Simulation summary

r2SCAN+U+rVV10 predicts that Rb2NiI5 (I4mm, No. 107) has a net spin moment of 0.12 μ_B/atom.
r2SCAN+U+rVV10 predicts that RbMnAcBr6 (P-31c, No. 163) has a net spin moment of 0.00 μ_B/atom.
r²SCAN gives Ti2TaPd3 (Cmmm) a net spin moment of 0.00 μ_B/atom.
r²SCAN predicts that Hf2Cr2C3 (C2/m, No. 12) has a net spin moment of 0.00 μ_B/atom.
r²SCAN gives VMn3Ga2C2 (P3m1, No. 156) a net spin moment of 0.00 μ_B/atom.
r²SCAN predicts that MnPd4Zn (C2/m, No. 12) has a net spin moment of 0.00 μ_B/atom.
r2SCAN+rVV10 gives MnAs2Te4 (C2/m) a net spin moment of 0.00 μ_B/atom.
r²SCAN predicts that Y2Ni15Zn2 (R-3m) has a net spin moment of 0.30 μ_B/atom.
r2SCAN+rVV10 gives Sc3Bi2 (P4/m) a net spin moment of 0.32 μ_B/atom.
r²SCAN gives Na3Ce2PaS6 (C2/m, No. 12) a net spin moment of 0.33 μ_B/atom.
r²SCAN predicts that CoRu5Ir6 (Immm, No. 71) has a net spin moment of 0.00 μ_B/atom.
r²SCAN gives CrAu14Al (Amm2, No. 38) a net spin moment of 0.28 μ_B/atom.
r²SCAN gives CaLa2Y2 (R-3m, No. 166) a net spin moment of 0.00 μ_B/atom.
r2SCAN+U predicts that YbFePoO6 (P-31c, No. 163) has a net spin moment of 0.00 μ_B/atom.
r²SCAN predicts that K2Gd4Cu4S9 (C2/m) has a net spin moment of 0.00 μ_B/atom.
r²SCAN gives Y3Mg2Ni2 (Cmmm) a net spin moment of 0.00 μ_B/atom.